DFT results

DD-PBE0 on HSE06 geometries run on wurtzite AlN in P63mc, Zr on Al's site, charge -1, spin 1, about C3v symmetry, nucleus: Al with 4 N at 1.83 to 1.90 Å, 3.2 Å from the atom with the most spin, mean of 6 alike (remark: the isotropic part lacks core polarization) finished: isotropic ²⁷Al HFCC = 10.0 MHz, ²⁷Al dipolar hyperfine coupling b (A_∥ = a_iso + 2b) = 0.61 MHz
DFT-HSE06 run on sapphire (Al2O3), Ru at the Al position, charge +2, spin 3/2, about C3 symmetry, nucleus: Al with 6 O at 1.80 to 2.08 Å, 2.74 Å from the atom with the most spin (remark: the isotropic part lacks core polarization) finished: isotropic ²⁷Al HFCC = 0.52 MHz, ²⁷Al dipolar hyperfine coupling b (A_∥ = a_iso + 2b) = 0.83 MHz